Bis(ethylcyclopentadienyl)ruthenium adsorbed on a full inhibitor layer of CF3COOH (bound by CF3COOH + NH2* → C2O2F3* + NH3; 3.4 per nm²), less one molecule per cell, on a-Si3N4 slab terminated by NH2 (4.3 nm⁻²) and NH (4.3 nm⁻²) (1.16 nm² supercell, gas pressure 10 Pa) was studied in transition-state theory on ωB97M-V//r2SCAN+rVV10 (remark: not checked against measurements; one patch of a glass that a learned potential made; the slab has a lower form; with estimated vibrations), where its log10 of the equilibrium fractional coverage by the intact molecule, ignoring reactions (250 °C) equals -5.8.

Within rev-vdW-DF2, SiCl3 on the (321) surface of molybdenum (remark: some starts fell apart, so it may be short-lived) is found to have a shortest bond from adsorbate Cl to surface Mo of 2.55 Å and a longest Cl-Si bond length within the adsorbate of 2.48 Å.

ZrO2 in space group Pca2₁ (No. 29) ((001) film, biaxial in-plane strain of -1%) was studied in r2SCAN+rVV10, where its mean Bader charge of Zr equals 2.69 e and its mean Bader charge of O equals -1.34 e.

A Ga atom (bonded to 1 H at 1.83 Å and 4 N at 1.99 to 2.04 Å; bonded to the added H; 6.1 Å into the Al0.25Ga0.75N from the interface at the N face (000-1) of GaN) at interstitial H (charge -1; 5.4 Å into the Al0.25Ga0.75N from the interface at the N face (000-1) of GaN) in a stack of pseudomorphic Al0.25Ga0.75N layer on a GaN(0001) substrate was studied in HSE06 ΔSCF (remark: atoms' shifts narrowly missed their lab check; one small model of the interface; the alloy is an ordered stand-in), where its core-level Ga 2p binding-energy shift (relative to the same atom without the defect) equals -0.71 eV.

an N vacancy near the interface of Si3N4 on Si(001) (3.3 Å into the amorphous Si3N4 from interface 2, at a site bonded to 3 Si) was studied in HSE06 hybrid DFT (remark: one site in one model; shallow levels aren't counted), where its stable charge with the Fermi level at the VBM of Si equals 0.00 e and its stable charge with the Fermi level at the CBM of Si equals -1 e.

Within r2SCAN meta-GGA, oxygen vacancy defect in an amorphous ZrO2 capacitor with top and bottom TiN(001) electrodes and 5.2 more oxygen atoms per nm² (in a-ZrO2, 5.9 Å from the outermost atomic plane of the electrode at interface 2, coordinated by 4 Zr, 8.6×10¹³ cm⁻²) (remark: one site in one model; includes a wider rearrangement of the stack; a lone defect's would differ; not checked against measurements) is found to have a formation energy at the electrode's Fermi level (against O2 molecules) of 3.44 eV, a scavenging energy to move this site's O into the electrode (negative if favourable) (on an inner site of the electrode's N, which is pushed towards the interface or into it) of 3.25 eV, a scavenging energy to move this site's O into the electrode (negative if favourable) (in a vacancy of N that the electrode already has) of -1.30 eV and an energy to move this site's O to the nearer interface (negative if favourable) of 1.81 eV.

Within ωB97M-V//ωB97X-D3(BJ), the gas-phase dissociation MoCl(NH2)⁺ → MoCl⁺ + NH2 (remark: not checked against measurements) is found to have a dissociation energy at 0 K of 3.68 eV.

the reaction Ti(N(CH3)2)* → Ti* + N(CH3)2* on Si/Ti-terminated C54-TiSi2(131) (axes a < b < c) was studied in harmonic transition-state theory on r2SCAN+rVV10//rev-vdW-DF2 (remark: the same calculation in rev-vdW-DF2 missed its lab check on barriers), where its log10 of the forward rate constant in s⁻¹ (200 °C) equals -0.8, its log10 of the forward rate constant in s⁻¹ (300 °C) equals 1.6, its log10 of the forward rate constant in s⁻¹ (400 °C) equals 3.2 and its log10 of the backward rate constant in s⁻¹ (300 °C, per site at unit coverages) equals 7.1.

Within r2SCAN meta-GGA, a freestanding [110]-oriented nanowire, 1.2 nm in diameter, of cubic RuAl (ruthenium monoaluminide) [No. 221] (Al18Ru18 per period, 36 atoms in total) (remark: this method missed its lab check on elements' work functions; magnetic here, unlike the bulk, perhaps spuriously) is found to have a work function of 4.21 eV.

an interstitial In impurity in a-Si:H with hydrogen concentration of 10 at.% (charge +1 e, most stable site in each amorphous cell, cell-averaged) was studied in r2SCAN meta-GGA (remark: a learned potential made the glass), where its net spin moment equals 0 μB.

Within CCSD(T)//ωB97X-D3(BJ), the gas-phase dissociative ionization e⁻ + MoOCl(OMe) → MoOCl + OCH3⁺ (rearranged) + 2 e⁻ (remark: not checked against measurements; some of this molecule's thresholds have a large triples correction) is found to have a thermochemical threshold energy at 0 K of 11.28 eV.

Within r2SCAN on PBEsol geometries, randomly placed P atoms on Si sites in WSi2 [I4/mmm] (3.2 per 100 lattice sites, or 5% of the Si sites) is found to have a rough share of the projected density of states at the Fermi level (on W) of 71 %, a rough share of the projected density of states at the Fermi level (on Si) of 26 % and a rough share of the projected density of states at the Fermi level (on P) of 3 %.

Pd-for-Ta substitution in amorphous Ta36Si14N50 (site-averaged) was studied in r2SCAN meta-GGA (remark: not checked against measurements; a learned potential made the glass; the glass settled further at some sites; some hops differ from the host atom's; only 1 site gave a value; sites were chosen for an easy hop of the host's atom), where its binding energy to a neighbouring Ta vacancy (positive if they attract) equals -0.98 eV and its activation energy of the vacancy hop relative to Ta's own (barrier difference less binding) equals 0.33 eV.

Within r2SCAN+rVV10, wurtzite Al0.75Sc0.25N with Ga on 16.7% of the cation sites ((0001) film at +3% biaxial strain, one quasi-random Al28Sc12Ga8N48 cell, single domain) (remark: not checked against measurements) is found to have an elastic constant C11 of 291 GPa, an elastic constant C12 of 120 GPa, an elastic constant C13 of 119 GPa, an elastic constant C33 of 194 GPa and an elastic constant C44 of 116 GPa.

the aqueous conversion of [GeF3(OH)2]⁻ (trigonal bipyramidal, singlet) to [GeF3(OH)2(H2O)]⁻ (octahedral, singlet) (water gained or lost referenced to the liquid) was studied in PBE0-D3(BJ)/SMD//B3LYP-D4 with no outer waters (remark: not checked against measurements), where its standard Gibbs energy change at 25 °C equals 29.9 kJ/mol.

Within r2SCAN with semicore states, a Ga atom (bonded to 4 O at 1.82 to 1.90 Å) in In-Ga-Zn oxide (amorphous, 1:1:2 metal atomic ratio) (quenched structure 2, no defects) (remark: such values missed their lab check; a learned potential made the glass) is found to have a quadrupole coupling C_Q of ⁷¹Ga of 25.0 MHz.

Within ωB97X-D3(BJ), the transition state of the gas-phase reaction Ru(dmpd)2 + Si(OH)4 → Ru(OSi(OH)3)(dmpd) + Hdmpd (singlet path; second reactant: a molecular model of a silanol, in a model with no Si-H; surface modeled: silica; Hdmpd: 2,4-dimethyl-1,3-pentadiene, dmpd: 2,4-dimethylpentadienyl) is found to have a H-C distance (forming bond) of 1.37 Å and a H-C Mayer bond order (forming bond) of 0.56.

the gas-phase reaction Zr(vinyl)(NMe2)3 → ZrH(NMe2)3 + C2H2 was studied in transition-state theory on ωB97M(2)//PBE0-D3(BJ) (remark: not checked against measurements), where its log10 of the high-pressure rate constant in s⁻¹ (200 °C) equals -7.8, its log10 of the high-pressure rate constant in s⁻¹ (300 °C) equals -4.1 and its log10 of the high-pressure rate constant in s⁻¹ (400 °C) equals -1.4.

A missing Ga atom paired with Sn incorporated on the Ga sublattice (v_Ga–Sn_Ga) in beta-gallium sesquioxide [No. 12] (charge -2, on the Ga site with 4 O at 1.84 to 1.87 Å, atom: O with 3 Ga at 1.89 to 1.94 Å, 2.0 Å from the defect) was studied in HSE06 ΔSCF on r2SCAN geometries (remark: such values missed their lab check), where its core-level O 1s binding-energy shift (relative to the same site in the perfect crystal) equals -1.92 eV and its core-level O 1s binding-energy shift (relative to the mean over O's sites in the perfect crystal) equals -1.82 eV.

An O atom (bonded to 4 In; 3.67 Å from the defect) at interstitial H (charge -1; as a hydroxyl; nearest metals Zn at 2.4 Å, Zn at 2.5 Å, In at 2.5 Å, Zn at 2.5 Å and In at 2.9 Å) in In-Ga-Zn oxide (amorphous, 5:1:6 metal atomic ratio) was studied in r2SCAN meta-GGA (remark: such values missed their lab check; a learned potential made the glass; metals trap two of the electrons, and in HSE06 such forms are almost never as stable as charge +1; includes a lasting rearrangement of the glass), where its quadrupole coupling C_Q of ¹⁷O equals -1.92 MHz and its field-gradient asymmetry η equals 0.51.

tetragonal CaNi2Ge2 [No. 139] was studied in DFT (PBEsol) (remark: not checked against measurements), where its ballistic conductance per area (across the (001) plane) equals 0.655 ×10¹⁵ S/m², its ballistic conductance per area (across the (100) plane) equals 0.806 ×10¹⁵ S/m², its ballistic conductance per area (across the (110) plane) equals 0.782 ×10¹⁵ S/m², its ballistic conductance per area (across the (101) plane) equals 0.810 ×10¹⁵ S/m², its ballistic conductance per area (across the (111) plane) equals 0.795 ×10¹⁵ S/m² and its ballistic conductance per area (mean over all planes) equals 0.779 ×10¹⁵ S/m².

The etch step (*Si)SiCl3 + H(g) → *Si• + SiHCl3(g) (H• breaking the last Si-Si back bond; once the site has reacted with 2 Cl2) on Si0.5Ge0.5(100)-(2×1), with one Cl on each dimer atom (1.22 nm² cell) was studied in RPBE//r2SCAN+rVV10 (remark: not checked against measurements; includes the strain of a crowded layer; one random arrangement of the alloy), where its adsorption energy before reaction (negative if bound) equals 0.07 eV.

the aqueous conversion of [Ca(SO4)(H2O)5] (distorted pentagonal bipyramidal, singlet, ligand bound by 2 sulfuryl O) to [Ca(SO4)(H2O)6] (capped trigonal prismatic, singlet, ligand bound by 1 sulfuryl O) (balanced by liquid water; ligand, in any protonation state: sulfate) was studied in PBE0-D3(BJ)/SMD//B3LYP-D4 with no outer waters (remark: not checked against measurements), where its standard Gibbs energy change at 25 °C equals 6.2 kJ/mol.

Within ωB97M-V/SMD//B3LYP-D4 with no outer waters, the dication [Ru(NH3)5(H2O)]²⁺ in water (octahedral structure, 2S + 1 = 1) is found to have an intrinsic atomic orbital charge on Ru of 0.74 e, a mean intrinsic atomic orbital charge per ammonia ligand of 0.22 e, an intrinsic atomic orbital charge on the water ligand of 0.14 e and an intrinsic atomic orbital charge on the most positive H of 0.427 e.